Compound  Space group  Case  Method  Surface energy γ [J/m2]
OsSn  P213  (100) surface  DFT (r2SCAN)  1.29
Sr3Ga2P4  C2/c  (010) surface  r2SCAN+U  0.59